First-principles data

According to r2SCAN+rVV10, P21/m TaSe3(10-1) on Fm-3m Rh(111) has a work of separation of 1.31 J/m², a shortest distance across of 2.33 Å and a contact potential of 0.0365 eV.
According to r2SCAN+rVV10, cubic BP (110) grown on cubic Si (111), fit 4 has a work of separation of 2.30 J/m², a shortest distance across of 2.06 Å and an interface dipole of 0.332 eV.
According to r2SCAN+rVV10, cubic YB12 (100) grown on cubic SrO (100) (remark: this method failed a lab check: work of separation) has a work of separation of 1.84 J/m².
According to HSE06+SOC, the In0.8125Al0.1875As–InAs0.8125Sb0.1875 heterointerface, pseudomorphic on InAs0.8125Sb0.1875(001) has an electron barrier from the first layer into the second of -0.171 eV, a hole barrier from the first layer into the second of -0.156 eV, a calculated first layer's gap of 0.435 eV and a calculated second layer's gap of 0.109 eV.
According to r2SCAN+rVV10, trigonal Te (10-10) grown on hexagonal MoSe2 (0001), fit 2 has a work of separation of 0.270 J/m², a shortest distance across of 3.42 Å and an interface dipole of -0.0866 eV.
At the r2SCAN+rVV10 level, cubic PbTe (100) grown on hexagonal MoS2 (0001) shows a work of separation of 0.358 J/m², a shortest distance across of 3.51 Å and an interface dipole of -0.194 eV.
At the r2SCAN+rVV10 level, Pca21 HfO2(100) on P42/nmc ZrO2(001) shows a work of separation of 3.52 J/m², a shortest distance across of 2.13 Å and an interface dipole of 0.161 eV.
At the HSE06+SOC level, Zn0.5Cd0.5Se/CdSe on InP(001) shows an electron barrier from the first layer into the second of -0.348 eV, a hole barrier from the first layer into the second of -0.0988 eV, a calculated first layer's gap of 1.75 eV and a calculated second layer's gap of 1.30 eV.
According to r2SCAN+rVV10, orthorhombic Al4CO4 (110) grown on hexagonal BaAl2O4 (0001) has a work of separation of 2.17 J/m², a shortest distance across of 1.79 Å and an interface dipole of 0.688 eV.
At the r2SCAN+rVV10 level, hexagonal AuSn (10-11) grown on monoclinic HgCdO2 (100) shows a shortest distance across of 2.00 Å and an interface dipole of -0.308 eV.
At the r2SCAN+rVV10 with HSE06 band edges level, P-421m AgYTe2(100) on Pnma Ca2Si(100) shows a valence offset (film less substrate) of -1.24 eV and a conduction offset (film less substrate) of -0.475 eV.
At the r2SCAN+rVV10 level, ZrS2 on HfNI shows a binding energy of 14.7 meV/Å², a spacing of 3.55 Å and an interface dipole of 0.136 eV.
At the r2SCAN+rVV10 with HSE06 band edges level, tetragonal Ba2OTe (001) contacted by hexagonal Nb3Se4 (10-10) (remark: this method failed a lab check: a barrier's change between two metals on one substrate) shows an electron barrier of 0.502 eV and a hole barrier of 1.91 eV.
At the r2SCAN+rVV10 with HSE06 band edges level, the orthorhombic BaSiN2 (010)/cubic CeO2 (110) heterojunction shows a valence offset (film less substrate) of 2.15 eV and a conduction offset (film less substrate) of 2.81 eV.
According to r2SCAN+rVV10 with HSE06 band edges, cubic TlBr (110) contacted by hexagonal Hf2S (10-10) (remark: this method failed a lab check: a barrier's change between two metals on one substrate) has an electron barrier of -0.0740 eV and a hole barrier of 1.92 eV.
At the r2SCAN+rVV10 level, Fm-3m YSe(100) on I-42d SiO2(001), fit 2 shows a shortest distance across of 2.07 Å.
According to r2SCAN+rVV10, tetragonal Sn (101) grown on orthorhombic P (010) has a shortest distance across of 3.09 Å and an interface dipole of -0.417 eV.
At the r2SCAN+rVV10 level, tetragonal InGaSb2 (100) [zincblende (110)] grown on orthorhombic La2TiO5 (001) shows a work of separation of 0.748 J/m², a shortest distance across of 1.88 Å and an interface dipole of 1.49 eV.
According to r2SCAN+rVV10, cubic Y2O3 (110) grown on cubic Cs2SnCl6 (110) has a work of separation of 0.303 J/m², a shortest distance across of 2.77 Å and an interface dipole of -0.659 eV.
According to r2SCAN, Tl2ZrO3 (Pnma) has a volume of 18 Å³/atom.
According to r2SCAN+rVV10, tetragonal Sn (110) grown on orthorhombic Cu3Ge (100) has a work of separation of 1.60 J/m², a shortest distance across of 2.57 Å and a contact potential of -0.352 eV.
According to r2SCAN+rVV10, cubic Ir (100) grown on cubic Ag3PO4 (100) (remark: this method failed a lab check: work of separation) has a work of separation of 2.43 J/m².
At the r2SCAN+rVV10 with HSE06 band edges level, tetragonal SnO2 (101) contacted by hexagonal Hf (10-11) (remark: this method failed a lab check: a barrier's change between two metals on one substrate) shows an electron barrier of -0.497 eV and a hole barrier of 3.35 eV.
At the r2SCAN+rVV10 level, cubic LaMg (100) grown on tetragonal AgAlSe2 (101) (remark: this method failed a lab check: work of separation) shows a work of separation of 2.06 J/m².
According to r2SCAN, La2(CN2)3 (C2/m) has a bulk modulus of 89 GPa.
According to r2SCAN, a Ba/a-ZrO2 stack (remark: a learned potential made the glass) has a work function of the parted electrode of 2.36 eV.
According to r2SCAN+rVV10, hexagonal Ti2AlN (0001) grown on cubic Li3Sb (110), fit 4 (remark: this method failed a lab check: work of separation) has a work of separation of 2.17 J/m².
At the r2SCAN+rVV10 with HSE06 band edges level, P63/mmc MoS2(0001) on I-42d CuBS2(110) shows a valence offset (film less substrate) of 0.351 eV and a conduction offset (film less substrate) of -0.939 eV.
At the r2SCAN level, Mg3Ti on amorphous SiO2 (remark: a learned potential made the glass) shows an effective work function of 3.40 eV and a work function of the parted electrode of 3.36 eV.
According to a dielectric-dependent hybrid+SOC, the β-In0.5Ga1.5O3–β-Al0.25Ga1.75O3 heterointerface, pseudomorphic on β-In0.25Ga1.75O3(010) (remark: this method failed a lab check: barrier for holes) has a hole barrier from the first layer into the second of -0.0315 eV.
According to r2SCAN with HSE06 band edges, a Pb3Ta/a-Al2O3 stack (remark: a learned potential made the glass; doubtful) has a hole barrier of 4.17 eV.
At the r2SCAN+rVV10 level, tetragonal ZrAl3 (001) grown on cubic RuSi (110) shows a shortest distance across of 2.41 Å and an interface dipole of -1.01 eV.